Computed values

We ran DFT (r2SCAN) on nickel trialuminide (space group Pnma) (cementite-type structure, axes c < a < b, in shear on (010) along [100], other stresses relaxed) (remark: not checked against measurements) and found that its critical engineering shear strain at the stress peak is 21 %. When cerium dioxide (space group Fm-3m) (cubic fluorite, shear plane (001), shear direction [100], all other σ<sub>ij</sub> = 0) is calculated with RPBE (remark: not checked against measurements; in r2SCAN an instability sets in before the peak), the critical engineering shear strain at the stress peak is 38.5 %. We ran DFT (r2SCAN) on zirconium trialuminide (space group I4/mmm) (D0₂₃ type, shear strain on (001) along [110], other five stress components kept at zero) (remark: not checked against measurements) and found that its critical engineering shear strain at the stress peak is 19.2 %. When BN (space group P63mc) (wurtzite structure, in shear on (10-10) along [-12-10], other stresses relaxed) is calculated with DFT (r2SCAN) (remark: not checked against measurements), the critical engineering shear strain at the stress peak is 22.8 %.